1. Zr2NiAu3 in P4mm, tetragonal: MACE-MPA-0 (machine-learned potential) softest optical mode frequency at q = 0 (negative if unstable) 63.91 cm-1
2. Ta2TiSi2C5 in P3m1, at 15 GPa: r2SCAN meta-GGA a 3.162 angstrom, c 13.41 angstrom, crystal density 7.519 g/cm3, mean nearest-neighbour (NN) spacing 1.936 angstrom, shortest Ta nearest-neighbour distance 2.009 angstrom, maximum distance from Ta to its first-shell neighbors 2.052 angstrom
3. RhCoAl2 in Pm-3m, cubic: PET-OMat-S (machine-learned potential) mean atomic volume 12.6 Å3/atom
4. K5AgAs2 in R-3m, rhombohedral, lattice parameters set to Rb5AgAs2 values: LMBJ (remark: doubtful) direction-averaged hole mass m_h (harmonic mean) 1.825 m₀
5. CuSn2Te3 in Immm, +2.4% uniaxial strain along [100]: r2SCAN meta-GGA a 4.327 angstrom, lattice parameter b 6.137 angstrom, c 12.62 angstrom, crystal density 6.777 g/cm3, mean nearest-neighbour (NN) spacing 2.961 angstrom, shortest Sn nearest-neighbour distance 3.080 angstrom
6. ScSbS in P4/nmm, tetragonal: DFT-LDA (remark: doubtful: the k-mesh, or the interpolation on it, may be too coarse) density of states within about 0.2 eV of the Fermi energy 0.084 states/eV per atom
7. Ca4H6BrCl in C2/m, monoclinic: r2SCAN meta-GGA mean atomic volume 14.6 Å3/atom
8. Au2InBi in Pmmm, orthorhombic: r2SCAN meta-GGA softest optical mode frequency at q = 0 (negative if unstable) 26.28 cm-1
9. pyrite PtN2, biaxial ε_∥ = -1%, (111) plane: DFT (PBEsol) electron effective mass 0.72 m₀
10. Hf3V4N7 in C2/m, monoclinic, lattice parameters set to Hf3Nb4N7 values: HISS theoretical band gap 0.00 eV
11. FeCuAl in P4/nmm, tetragonal, parallel spin configuration: DFT (PBEsol) maximum site-projected spin moment 1.959 Bohr magnetons, density of states within about 0.4 eV of the Fermi energy 0.522 states/eV per atom, spin polarization near the Fermi level -1.77 %
12. ordered CsCaP0.5As0.5 in P21/m, monoclinic: HSE06 hybrid DFT mean atomic volume 36.2 Å3/atom